crystal  space group  theory  calculated least direct gap [eV]
monoclinic HBO2  P21  HSE06 hybrid DFT  9.11